First-principles data

## H-terminated Si(111) (one H per surface Si atom), etch step (*Si)SiBr3 + HF(g) → *SiH + SiBr3F(g) (HF breaking the last Si-Si back bond), 1.15 nm² cell
rev-vdW-DF2//r2SCAN+rVV10 results
remark: not checked against measurements
adsorption energy before reaction (negative if bound): -0.21 eV
reaction energy (from the separated reactants to the separated products): -0.69 eV